1. gas-phase electron-impact dissociative ionization RuF(NH2) + e⁻ → NH2⁺ + RuF + 2e⁻: B2GP-PLYP-D3(BJ)//ωB97X-D3(BJ) (remark: not checked against measurements) thermochemical threshold E_th(0 K) 14.45 eV
2. dissociative (e,2e) reaction of gas-phase Mo(O)H leading to neutral MoO and the H⁺ ion: B2GP-PLYP-D3(BJ)//ωB97X-D3(BJ) (remark: not checked against measurements) thermochemical threshold E_th(0 K) 16.51 eV
3. gas-phase dissociative ionization e⁻ + Mg(tBu)Cl → Mg(tBu) + Cl⁺ + 2 e⁻: r²SCAN-D4//ωB97X-D3(BJ) (remark: not checked against measurements) thermochemical threshold E_th(0 K) 17.75 eV
4. gas-phase dissociative electron attachment e⁻ + SnMe2I → SnMe2 + I⁻: r²SCAN-D4//ωB97X-D3(BJ) (remark: not checked against measurements) thermochemical threshold E_th(0 K) -0.98 eV
5. dissociative (e,2e) reaction of gas-phase WCl5(NCO) leading to neutral WCl4(NCO) and the Cl⁺ ion: ωB97M-V//ωB97X-D3(BJ) (remark: not checked against measurements; far from the other functionals) thermochemical threshold E_th(0 K) 14.94 eV
6. the gas-phase dissociative ionization e⁻ + BHF2 → BHF + F⁺ + 2 e⁻: PBE0-D3(BJ)//ωB97X-D3(BJ) (remark: not checked against measurements) thermochemical threshold E_th(0 K) 24.66 eV
7. F⁻ production by DEA to gas-phase CF3Cl with CF2Cl as the neutral fragment: ωB97M-V//ωB97X-D3(BJ) (remark: not checked against measurements) thermochemical threshold E_th(0 K) 1.96 eV
8. reaction SiFBr3(g) + e⁻ → SiFBr2⁺(g) + Br⁻(g) + e⁻: CCSD(T)//ωB97X-D3(BJ) (remark: not checked against measurements) thermochemical threshold E_th(0 K) 8.55 eV
9. CHBrI⁻ + Cl dissociation channel of electron attachment to an isolated CHClBrI molecule: B2GP-PLYP-D3(BJ)//ωB97X-D3(BJ) (remark: not checked against measurements) thermochemical threshold E_th(0 K) 1.36 eV
10. gas-phase dissociative ionization e⁻ + Hdmap → CH2NMe2 + CH3CHOH⁺ + 2 e⁻, parent molecule: 1-dimethylamino-2-propanol: CCSD(T)//ωB97X-D3(BJ) thermochemical threshold E_th(0 K) 10.16 eV
11. dissociative (e,2e) reaction of gas-phase (CF3)2CHOH leading to neutral (CF3)2COH and the H⁺ ion, parent molecule: hexafluoroisopropanol: CCSD(T)//ωB97X-D3(BJ) thermochemical threshold E_th(0 K) 17.73 eV
12. gas-phase dissociative electron attachment e⁻ + PH2(NEtMe) → PH(NEtMe) + H⁻: r²SCAN-D4//ωB97X-D3(BJ) (remark: not checked against measurements) thermochemical threshold E_th(0 K) 2.29 eV
13. the gas-phase dissociative ionization e⁻ + TaOI → TaI⁺ + O + 2 e⁻: PBE0-D3(BJ)//ωB97X-D3(BJ) (remark: not checked against measurements; a ground state's spin is unsure) thermochemical threshold E_th(0 K) 15.09 eV
14. I⁺ + Hf + 2e⁻ channel in the electron ionization of gas-phase HfI: r²SCAN-D4//ωB97X-D3(BJ) (remark: not checked against measurements; includes a large, rough spin-orbit shift; an atom's spin-orbit lowering may be too small) thermochemical threshold E_th(0 K) 13.88 eV
15. electron attachment to an isolated Co(NH2)2 molecule with dissociation into neutral Co(NH2) and the NH2⁻ anion: CCSD(T)//ωB97X-D3(BJ) (remark: not checked against measurements) thermochemical threshold E_th(0 K) 2.98 eV
16. the gas-phase dissociative ionization e⁻ + BHCl2 → BCl2 + H⁺ + 2 e⁻: ωB97M-V//ωB97X-D3(BJ) (remark: not checked against measurements) thermochemical threshold E_th(0 K) 17.96 eV
17. gas-phase ion-pair formation e⁻ + SnCl2(NMe3) → SnCl(NMe3)⁺ + Cl⁻ + e⁻: r²SCAN-D4//ωB97X-D3(BJ) (remark: not checked against measurements) thermochemical threshold E_th(0 K) 6.59 eV
18. gas-phase dissociative electron attachment e⁻ + VMe4 → VMe3 + CH3⁻: r²SCAN-D4//ωB97X-D3(BJ) (remark: not checked against measurements) thermochemical threshold E_th(0 K) 2.47 eV
19. the gas-phase dissociative electron attachment e⁻ + BH(NEtMe) → B(NEtMe) + H⁻: PBE0-D3(BJ)//ωB97X-D3(BJ) (remark: not checked against measurements) thermochemical threshold E_th(0 K) 2.54 eV
20. the gas-phase dissociative ionization e⁻ + GeCl3(NH2) → GeCl2(NH2) + Cl⁺ + 2 e⁻: PBE0-D3(BJ)//ωB97X-D3(BJ) (remark: not checked against measurements) thermochemical threshold E_th(0 K) 16.76 eV
21. gas-phase ion-pair formation e⁻ + mmp → Me2CO⁺ + CH2OMe⁻ (rearranged) + e⁻, parent molecule: 1-methoxy-2-methyl-2-propoxyl radical: CCSD(T)//ωB97X-D3(BJ) (remark: not checked against measurements) thermochemical threshold E_th(0 K) 7.83 eV
22. gas-phase dissociative ionization e⁻ + GaMe(vinyl) → Ga(vinyl) + CH3⁺ + 2 e⁻: B2GP-PLYP-D3(BJ)//ωB97X-D3(BJ) (remark: not checked against measurements) thermochemical threshold E_th(0 K) 11.13 eV
23. the gas-phase ion-pair formation e⁻ + SiH4 → SiH3⁺ + H⁻ + e⁻: r²SCAN-D4//ωB97X-D3(BJ) (remark: not checked against measurements) thermochemical threshold E_th(0 K) 11.37 eV
24. gas-phase ion-pair formation e⁻ + GeMe3(StBu) → GeMe2(StBu)⁺ + CH3⁻ + e⁻: B2GP-PLYP-D3(BJ)//ωB97X-D3(BJ) (remark: not checked against measurements) thermochemical threshold E_th(0 K) 9.24 eV
25. F⁻ production by DEA to gas-phase GeF3Cl with GeF2Cl as the neutral fragment: r²SCAN-D4//ωB97X-D3(BJ) (remark: not checked against measurements) thermochemical threshold E_th(0 K) 1.83 eV
26. gas-phase dissociative electron attachment e⁻ + ZnH(NEtMe) → Zn(NEtMe) + H⁻: ωB97M-V//ωB97X-D3(BJ) (remark: not checked against measurements) thermochemical threshold E_th(0 K) 2.77 eV
27. gas-phase dissociative electron attachment e⁻ + GaMe2(SMe) → GaMe(SMe) + CH3⁻: PBE0-D3(BJ)//ωB97X-D3(BJ) (remark: not checked against measurements) thermochemical threshold E_th(0 K) 3.15 eV
28. gas-phase dissociative ionization e⁻ + GeMe3(OAc) → GeMe3⁺ + OAc + 2 e⁻: ωB97M-V//ωB97X-D3(BJ) (remark: not checked against measurements) thermochemical threshold E_th(0 K) 10.74 eV
29. gas-phase dissociative electron attachment e⁻ + Rh(NMe2)2 → Rh(NMe2)⁻ + NMe2: ωB97M-V//ωB97X-D3(BJ) (remark: not checked against measurements; spin-contaminated) thermochemical threshold E_th(0 K) 1.89 eV
30. the gas-phase dissociative electron attachment e⁻ + FeCl2(CO)3 → FeCl(CO)3 + Cl⁻: ωB97M-V//ωB97X-D3(BJ) (remark: not checked against measurements; far from the other functionals; a ground state's spin is unsure) thermochemical threshold E_th(0 K) -0.44 eV
31. F⁻ production by DEA to gas-phase BrF2 with BrF as the neutral fragment: B2GP-PLYP-D3(BJ)//ωB97X-D3(BJ) (remark: not checked against measurements) thermochemical threshold E_th(0 K) -2.10 eV
32. the gas-phase dissociative electron attachment e⁻ + TaCl4Br → TaCl3Br + Cl⁻: r²SCAN-D4//ωB97X-D3(BJ) (remark: not checked against measurements) thermochemical threshold E_th(0 K) 0.18 eV